Within r²SCAN, interstitial Li in MgNi3P2 in C2/m is found to have an E_b of one added Li atom of -0.78 eV, an insertion voltage for a single Li atom of -0.78 V, a V(host + one Li atom) − V(host) of 9.3 Å^3 and a ΔM_tot of the cell on adding one Li atom of 0.00 μ_B.

Within r²SCAN, lithium in an interstitial position (Li_i) in Ta2NbO8 in #12 (remark: may include the filling of a band) is found to have an E_b of one added Li atom of 1.89 eV and an insertion voltage for a single Li atom of 1.89 V.